First-principles data

compound & space group & theory & result \\
\hline
trigonal potassium hexafluoroplumbate(IV) & P$\bar{3}$m1 & DFT (r2SCAN) & E$_f$ -2.62 eV atom⁻¹ \\
monoclinic Sc$_4$V$_2$Zn$_3$C$_3$ & C2/c & DFT (r2SCAN) & ρλ figure of merit along the worst transport axis 39.9 ×10⁻¹⁶ Ω m² \\